Calculated properties

gas-phase protolysis MnCp2 + CH3SH → Mn(CH3S)Cp + CpH by PW6B95-D3(BJ)//ωB97X-D3(BJ) (remark: the same calculation in ωB97M-V missed its lab check on transition metals' reaction enthalpies; a ground state's spin is unsure) → molar reaction enthalpy ΔrH at T = 298 K 26.8 kJ mol⁻¹
gas-phase ligand exchange between Si(CH₃)₃(N(CH₃)₂) and SiCl(CH₃)₃ to give SiCl(CH₃)₂(N(CH₃)₂) and Si(CH₃)₄ by PBE0-D3(BJ)//ωB97X-D3(BJ) (remark: not checked against measurements) → molar reaction enthalpy ΔrH at T = 298 K -8.7 kJ mol⁻¹